Simulation summary

tetragonal Co<sub>5</sub>Ni<sub>3</sub> (I-4m2, tetragonal), substitutional zinc on the cobalt site (Zn<sub>Co</sub>) (next to 6 Co and 6 Ni), 1 out of 20; PBEsol; electronic density of states near the Fermi level (within about 0.4 eV): 1.085 states/eV per atom; spin polarization around the Fermi energy: -64.15 %; net spin magnetization integrated over the cell: 38.28 μB; largest atomic spin magnetic moment: 1.723 μB